DFT results

r²SCAN+D3(BJ) gives a sheet of InSiTe3 (space group P-31m) (1 layer) an electron affinity (EA) of 4.35 eV.

HSE06 gives the tetragonal Sr₂Ca₂Bi₂S(100) surface (space group I4/mmm) (thickness t = 5.2 Å) an electron affinity (EA) of 2.15 eV.